DFT results

LiAuH2S2 (Pm) by GGA-PBEsol -> electron effective mass m* 0.23 m_0